DFT results

BiCoS3 (P4mm), -2% uniaxial strain along [001] by LDA -> N(E) within ~0.2 eV of E<sub>F</sub> 0.808 states/eV per atom, uniaxial stress (tension positive) -0.661 GPa
MnS (R-3m), fixed MnSe cell by PBE0 -> magnetization M 0.00 μB/atom